Q: What does r²SCAN give for trigonal LiLuTe₂ in P3̄m1, #164?
A: The mean atomic volume is 27.8 Å³ per atom.